When thermal-mode ALD of HfN, step 1 HfI4, step 2 H2, step 3 NH3, on the HfN(100) growth surface with both Hf and N in the terminating layer (doses: 10 Pa for 2 s then 100 Pa for 10 s then 100 Pa for 10 s, with 5 s purges) is calculated with a mean-field microkinetic model on rev-vdW-DF2 (worse than guessing on published processes) (remark: this model missed its lab check; the model lacks some of a nitride's states, so a lack of growth may be false; no growth of HfN; that may be false, as this functional puts deposition too far uphill), the net Hf loading per cycle at T = 400 °C is 0.0083 atoms/nm² and the net N loading per cycle at T = 400 °C is 0.011 atoms/nm².

When thermal ALD of HfSi on Si-terminated HfSi(210) (axes b < c < a) from HfBr4, then SiH4, then H2 (doses: 10 Pa for 2 s then 100 Pa for 10 s then 100 Pa for 10 s, with 5 s purges) is calculated with a mean-field microkinetic model on rev-vdW-DF2 (worse than guessing on published processes) (remark: this model missed its lab check; no growth of HfSi; that may be false, as this functional puts deposition too far uphill), the net Hf loading per cycle at T = 400 °C is 0.0068 atoms/nm² and the net Si loading per cycle at T = 400 °C is 0.014 atoms/nm².